Simulation summary

GAM gives cubic AuPd₆Pt (Fm-3m) a formation energy of 0.0 eV atom⁻¹.
PET-MAD-S 1.6 (machine-learned potential) predicts that tetragonal GaMgZr₂ (P4/mmm) has a bulk elastic modulus of 82 GPa.
DFT-LDA gives monoclinic In₃Sc₂Se₆Y (C2/m) (remark: doubtful: it includes the strain energy of another functional's geometry) a formation energy of -1.2 eV atom⁻¹.
BEEF-vdW predicts that tetragonal Au₂Bi₂O₂SSe (P4mm) (on the lattice of Ag2Bi2O2SSe) (remark: doubtful: the gap is so narrow that the bands may be crossed or inverted) has a theoretical minimum direct band gap of 0.351 eV.
HSE06 hybrid DFT gives Ca2SeH2 (I4/mmm) a theoretical minimum direct band gap of 3.232 eV, a harmonic average of the effective mass of holes over crystal directions of 0.663 m₀, a modulus of rigidity (Hill average) of 28.80 GPa, an isotropic Young's modulus in the Voigt–Reuss–Hill (VRH) scheme of 72.66 GPa, a second-order elastic constant C11 of 129.8 GPa and a second-order elastic constant C12 of 10.71 GPa.
r2SCAN+rVV10 gives trigonal HfNbPtS₆ (P3m1) a volume per atom of 20 Å³ per atom.
SevenNet-0 (machine-learned potential) gives monoclinic BrClH₂O₂Rb₄ (Pm) a volume per atom of 27 Å³ per atom.
DFT (PBEsol) predicts that tetragonal Mg₂SrY (P4/mmm) has a volume per atom of 31 Å³ per atom.